{"compound": "interstitial boron at the coincidence boundary between Al3Sc(111) and the N-terminated (0001) surface of WC-type TaN", "system": "most stable interstitial site, one solute atom per 0.87 nm², matched at 1:4 surface cells, rotated by 0°, TaN strained by -1.6% and -1.6%", "method": "r2SCAN", "remark": "not checked against measurements; an idealized interface, with no sites tried inside the TaN", "segregation energy referenced to an interstitial site in bulk Al3Sc (negative values favor segregation) [eV]": -0.02}